DFT results

r2SCAN predicts that a 2D sheet of NbMoSe₄ (space group C2/m) (number of layers: 3) has a mean density of states in a window of roughly ±0.2 eV centred on E_F of 0.547 states/eV per atom.